* GaSb [I-4m2]: DFT (PBEsol) density 6.959 g/cm³, mean distance to the nearest neighbour 2.834 Å, lattice constant a 5.457 Å, lattice constant c 3.069 Å, shortest distance from Ga to another atom 2.834 Å; vs expt.: GaSb (F-43m): density 5.619 g/cm³ (single crystal, 293 K)
* Zn2Hg3Mg3Se8 [Cmm2]: DFT (PBEsol) density 5.716 g/cm³, mean distance to the nearest neighbour 2.513 Å, lattice constant a 8.403 Å, lattice constant b 8.418 Å, lattice constant c 11.80 Å, mean distance from the Mg site to its 4 nearest neighbours 2.571 Å
* antifluorite Na2O, +1.6% biaxial strain parallel to (110): DFT (PBEsol) density 2.383 g/cm³, mean distance to the nearest neighbour 2.393 Å, shortest distance from Na to its first shell of neighbours 2.393 Å, longest distance from Na to its first shell of neighbours 2.430 Å, strain normal to the (110) plane -0.986 %; vs expt.: unstrained Na2O (Fm-3m): density 2.36 g/cm³
* In5AlAs6 [P-4m2]: DFT (PBEsol) density 5.330 g/cm³, mean distance to the nearest neighbour 2.596 Å, lattice constant a 4.260 Å, lattice constant c 18.04 Å, mean distance from the As site to its 4 nearest neighbours 2.608 Å
* InYN2 [P3m1]: DFT (PBE) density 5.609 g/cm³, mean distance to the nearest neighbour 2.211 Å, lattice constant a 3.733 Å, lattice constant c 5.684 Å, mean distance from the Y site to its 4 nearest neighbours 2.252 Å
* AlB2As3 [Fmm2]: rev-vdW-DF2 density 3.518 g/cm³, mean distance to the nearest neighbour 2.021 Å, lattice constant a 3.574 Å, lattice constant b 7.568 Å, lattice constant c 19.08 Å, mean distance from the As site to its first shell of neighbours 1.995 Å
* ordered GaP0.75Sb0.25 [Amm2]: DFT (r2SCAN) density 4.605 g/cm³, mean distance to the nearest neighbour 2.395 Å, lattice constant a 3.973 Å, lattice constant b 7.957 Å, lattice constant c 11.26 Å, mean distance from the Ga site to its 4 nearest neighbours 2.438 Å
* CdZn5S6 [Amm2]: PBE+D3(BJ) density 3.826 g/cm³, mean distance to the nearest neighbour 2.247 Å, lattice constant a 6.842 Å, lattice constant b 3.879 Å, lattice constant c 20.66 Å, mean distance from the S site to its first shell of neighbours 2.254 Å
* SnGeF2I2 [R-3m]: rev-vdW-DF2 density 5.328 g/cm³, mean distance to the nearest neighbour 2.772 Å, lattice constant a 3.982 Å, lattice constant c 32.89 Å, mean distance from the Sn site to its 6 nearest neighbours 3.136 Å
* wurtzite InN: DFT (PBE) density 6.638 g/cm³, mean distance to the nearest neighbour 2.185 Å, lattice constant a 3.584 Å, lattice constant c 5.795 Å, mean distance from the In site to its 4 nearest neighbours 2.188 Å; vs expt.: density 6.89 g/cm³ (hexagonal), a = 3.53, c = 5.69 Å
* Ir6VScB [F-43m]: DFT (PBE) density 16.51 g/cm³, mean distance to the nearest neighbour 2.236 Å, lattice constant a 7.973 Å, mean distance from the V site to its 12 nearest neighbours 2.820 Å
* B2 ZnTi [Pm-3m]: DFT (PBEsol) density 6.326 g/cm³, mean distance to the nearest neighbour 2.683 Å, lattice constant a 3.098 Å, mean distance from the Ti site to its 8 nearest neighbours 2.683 Å; vs expt.: a = 3.146 Å (B2 (CsCl type))
* CuInRb2Cl6 [Fm-3m]: DFT (PBEsol) density 3.728 g/cm³, mean distance to the nearest neighbour 2.681 Å, lattice constant a 10.00 Å, mean distance from the In site to its 6 nearest neighbours 2.547 Å
* Pb2CGe [R3m]: DFT (PBEsol) density 9.757 g/cm³, mean distance to the nearest neighbour 2.320 Å, lattice constant a 3.294 Å, lattice constant c 27.12 Å, mean distance from the Pb site to its first shell of neighbours 3.041 Å
* NaNbO3 [R3m]: DFT (PBE) density 4.264 g/cm³, mean distance to the nearest neighbour 2.026 Å, lattice constant a 5.632 Å, lattice constant c 6.969 Å, mean distance from the Na site to its 12 nearest neighbours 2.839 Å; vs expt.: NaNbO3 (orthorhombic, Pbcm): density 4.55 g/cm³
* Nb5Ta2C7 [C2/m], C2/m configuration, 38% heteroatomic pairs: DFT (PBEsol) density 9.825 g/cm³, mean distance to the nearest neighbour 2.215 Å, lattice constant a 10.43 Å, lattice constant b 3.140 Å, lattice constant c 9.441 Å, β of the conventional cell 95.68 °